DFT results

## Ge3C5 (P-43m)
optB86b-vdW results
hole effective mass (harmonic mean over directions): 0.535 m0

## trigonal HfSi3C4 (P3m1)
PBEsol results
hole effective mass (harmonic mean over directions): 0.377 m0

## H2TaNbO6 (R-3)
r2SCAN+rVV10 results
hole effective mass (harmonic mean over directions): 0.769 m0

## trigonal Cd2BeS3 (cadmium beryllium sulfide) (P3m1)
PBEsol results
hole effective mass (harmonic mean over directions): 0.399 m0

## Pb5STe4 (I4/mmm), at 2 GPa
SCAN results
hole effective mass (harmonic mean over directions): 0.110 m0

## monoclinic Cd4SeTe3 (Cm)
r²SCAN results
hole effective mass (harmonic mean over directions): 0.240 m0

## tetragonal SrCaSn2O6 (strontium calcium tin oxide) (P4/mmm)
rSCAN results
remark: doubtful
hole effective mass (harmonic mean over directions): 1.038 m0

## CsCl-type cesium iodide, at 4 GPa
SCAN results
remark: doubtful
hole effective mass (harmonic mean over directions): 0.733 m0

## B1 rubidium bromide, at 4 GPa
PW91+SOC results
hole effective mass (harmonic mean over directions): 1.060 m0

## tetragonal SnSi4Ge5 (I-4), +1% uniaxial strain along [001]
r²SCAN results
hole effective mass (harmonic mean over directions): 0.142 m0
strain energy: 0.719 meV/atom
longitudinal stress in uniaxial tension (+) or compression (−): 1.105 GPa

## GaAs (gallium arsenide)
PBE+D3 results
remark: doubtful: the gap is so narrow that the bands may be inverted
hole effective mass (harmonic mean over directions): 0.049 m0
measured: hole mass 0.45 m_e (valence band mass)

## Ga3AlO6 (R3), +3% biaxial strain in the (0001) plane, other dimensions held
LDA results
hole effective mass (harmonic mean over directions): 1.702 m0